Calculated properties

Within PBE, hexagonal Pt₂LaB in P6₂22, #180 is found to have a density of 12.49 g/cm³, an energy above competing phases of -12 meV/atom, a cohesive energy of 6.31 eV/atom and a states at Fermi level of 0.28 per eV per atom.
orthorhombic MgLu₂Se₄ in Imma, #74 was studied in r²SCAN+rVV10, where its bulk modulus equals 55 GPa.
Within HSE06, cubic TiSiO₄ (titanium orthosilicate) in F4̄3m, #216 is found to have a calculated band gap of 5.94 eV.
rhombohedral FeCoO₃ in R3̄, #148 was studied in r²SCAN+rVV10, where its volume equals 9.2 Å³/atom.